First-principles data

Compound & Space group & Method & Energy of formation [eV/atom] \\
\hline
Ca$_2$Au$_2$Ge (calcium gold germanide) & C2/c & r2SCAN meta-GGA & -0.7 \\
intermetallic Pt$_3$Ga$_2$Bi & Cmcm & r2SCAN meta-GGA & -0.5 \\
Tl$_2$TcF$_7$ (thallium technetium fluoride) & C2/c & r2SCAN meta-GGA & -2.2 \\
LaSc2Fe9 & R-3m & r2SCAN meta-GGA & 0.0 \\
Heusler Ni2ZrGa & Fm-3m & r2SCAN meta-GGA & -0.5 \\
Ca$_2$RhPt$_3$As$_4$ (calcium rhodium platinum arsenide) & P$\bar{4}$m2 & r2SCAN meta-GGA & -0.8 \\
Hf6PtIn2 & P-62m & r2SCAN meta-GGA & -0.4 \\
Zr3Ti3GaSb2 & P-62m & r2SCAN meta-GGA & -0.7 \\
La$_4$FeSi (lanthanum iron silicide) & P$\bar{1}$ & r2SCAN meta-GGA & -0.2 \\
intermetallic Sr$_2$PtGa$_3$Al$_4$ & P$\bar{4}$m2 & r2SCAN meta-GGA & -0.6 \\
LiTl2UCl6 & P21/c & r2SCAN+U & -1.8 \\
ScRh6P4 & P-6 & r2SCAN meta-GGA & -1.0 \\
PdZnIn4 & P4/mmm & r2SCAN meta-GGA & -0.3 \\
Cs$_3$SrNp$_2$O$_9$ (cesium strontium neptunium oxide) & P3m1 & r2SCAN+U & -2.6 \\
Sc2ZrSe & Cmcm & r2SCAN meta-GGA & -0.9 \\
CsAm(SO4)2 & P-3 & r2SCAN meta-GGA & -2.1 \\